r2SCAN+rVV10 run on P4132 Mo3Al2C(110)/Fm-3m Cu(110) junction, fit 2 finished: work of separation = 3.59 J/m², shortest distance across = 2.35 Å, contact potential = -0.346 eV
r2SCAN+rVV10 run on two-layer NbOsTe4 (remark: this method failed a lab check: work of separation) finished: work of separation = 0.382 J/m²
r2SCAN+rVV10 run on P63/mmc C(0001)/Im-3m Nb(110) junction finished: work of separation = 1.55 J/m², shortest distance across = 2.29 Å, contact potential = -0.524 eV
r2SCAN+rVV10 run on Fm-3m TiN(100)/P212121 BeO2H2(011) junction (remark: this method failed a lab check: work of separation) finished: work of separation = 0.615 J/m²
r2SCAN+rVV10 run on Cmcm ScSi(010) on P42/mbc PdSe(100) (remark: this method failed a lab check: work of separation) finished: work of separation = 2.72 J/m²
r2SCAN+rVV10 run on Pm-3m SrHg(100)/I4/mcm CsN3(100) junction (remark: this method failed a lab check: work of separation) finished: work of separation = 0.320 J/m²
r2SCAN+rVV10 run on P63/mmc K3P(0001)/P63/mmc WSe2(0001) junction finished: work of separation = 0.362 J/m², shortest distance across = 3.37 Å, interface dipole = -1.84 eV
r2SCAN+rVV10 run on I-4 Cu2ZnGeTe4(001)/F-43m InP(100) junction finished: work of separation = 1.61 J/m², shortest distance across = 2.24 Å, interface dipole = 0.970 eV
r2SCAN+rVV10 run on Co(0001)/polar orthorhombic hafnia-type ZrO2(210) stack (remark: this method failed a lab check: a work of adhesion's change between two substrates) finished: work of separation = 1.37 J/m², work of adhesion (at most twice the metal's surface energy) = 1.37 J/m², contact angle = 117 degrees [expt.: Co on ZrO2: work of adhesion = 0.95 J/m² (liquid metal)]
r2SCAN+rVV10 run on F-43m CdSe(100)/I4/mmm Sr3Ti2O7(001) junction finished: work of separation = 0.676 J/m², shortest distance across = 2.18 Å, interface dipole = 2.04 eV
r2SCAN+rVV10 run on Fe(110)/SrO-terminated SrTiO3(001) stack (remark: this method failed a lab check: a work of adhesion's change between two substrates) finished: work of separation = 1.13 J/m², work of adhesion (at most twice the metal's surface energy) = 1.13 J/m², contact angle = 127 degrees
r2SCAN+rVV10 run on Im-3m Ta(110)/I-4 BAsO4(100) junction (remark: this method failed a lab check: work of separation) finished: work of separation = 4.05 J/m²
r2SCAN+rVV10 run on Pna21 MgSiN2(010)/I-42d CuInSe2(101) junction finished: work of separation = 0.964 J/m², shortest distance across = 1.85 Å, interface dipole = -0.620 eV
r2SCAN+rVV10 run on Pmn21 Cu2ZnSiS4(110)/P63mc AlN(10-10) junction finished: work of separation = 0.932 J/m², shortest distance across = 1.88 Å, interface dipole = 0.0349 eV
r2SCAN+rVV10 run on P21/c NdPO4(010) on Fm-3m CaF2(110), fit 2 finished: work of separation = 0.651 J/m², shortest distance across = 2.28 Å, interface dipole = 1.16 eV
r2SCAN+rVV10 run on Fm-3m NiSi2(111)/R-3m PtTe(0001) junction finished: work of separation = 1.15 J/m², shortest distance across = 2.61 Å, contact potential = 0.0538 eV
r2SCAN+rVV10 run on Fm-3m Rb2Se(111)/R-3c Cr2O3(0001) junction finished: work of separation = 0.849 J/m², shortest distance across = 2.69 Å, interface dipole = -1.90 eV
r2SCAN+rVV10 run on R-3m AgScO2(01-12)/Fd-3m Ge(100) junction finished: work of separation = 1.08 J/m², shortest distance across = 1.88 Å, interface dipole = -0.596 eV
r2SCAN+rVV10 run on P-62m SrP(10-10)/P63/mmc MoSe2(0001) junction finished: work of separation = 0.713 J/m², shortest distance across = 3.09 Å, interface dipole = -1.47 eV
r2SCAN+rVV10 run on Pm-3m Fe4N(100)/C2/m TaSb2(20-1) junction finished: work of separation = 2.87 J/m², shortest distance across = 2.57 Å, contact potential = -0.110 eV
r2SCAN+rVV10 run on I4/mcm TiSb2(101) on P63/mmc Co(0001) finished: work of separation = 2.74 J/m², shortest distance across = 2.38 Å, contact potential = -0.687 eV
r2SCAN+rVV10 run on Im-3m Fe(110)/R-3m HgIn(01-12) junction finished: work of separation = 2.33 J/m², shortest distance across = 2.60 Å, contact potential = 0.855 eV
r2SCAN+rVV10 run on I4/mmm In(101) on P63/mmc Tl(10-10) finished: work of separation = 0.878 J/m², shortest distance across = 3.05 Å, contact potential = 0.375 eV
r2SCAN+rVV10 run on P63/mmc AlTi4N3(0001)/R-3m Bi(0001) junction finished: work of separation = 1.78 J/m², shortest distance across = 2.73 Å, contact potential = 0.781 eV